DFT results

C14H10O4N2 (P-1)
functional: HSE06
computed E_g (direct): 3.04 eV
computed band gap including spin-orbit coupling: 2.78 eV